Computed values

Formula & Space group & Case & Method & Remark & Defect formation enthalpy ΔH$_{f}$ [eV] \\
\hline
Ru$_{3}$RhPt$_{2}$ & P3m1 & neutral Pt$_\text{Ru}$ (next to 3 Rh and 9 Ru), supercell size: 54 atoms, reference: pure elements & PBEsol & - & 0.10 \\
La$_{8}$Bi$_{3}$Te$_{4}$Se & R$\bar{3}$m & neutral Va$_\text{La}$ (next to 3 Bi and 3 Te), supercell size: 32 atoms, reference: pure elements & OFR2 & doubtful: it includes the strain energy of another functional's geometry & 2.58 \\
PbCdSnS3 & P3m1 & neutral S-on-Pb antisite, 24-atom cell, from the pure elements & SOGGA & - & 1.62 \\
Zr$_{6}$C$_{5}$ & C2/m & neutral Va$_\text{C}$ (site 3 of 3), 33-atom host supercell, C-rich regime & r²SCAN & - & 2.15 \\